Calculated properties

According to r²SCAN+rVV10, the reaction Ru(chd)(CO)3 → RuC9H8O3* (in which its Ru-C bond parts; Ru(chd)(CO)3 = tricarbonyl(1,3-cyclohexadiene)ruthenium) on bare Pt(111) surface (1.07 nm² supercell) (remark: its electronic state is in doubt; the saddle may be that of another motion) has a q_Bader of the reacting Pt atom at the transition state of -0.06 e, a q_Bader of the reacting Ru atom at the transition state of 0.84 e and a q_Bader of the reacting O atom at the transition state of -1.20 e.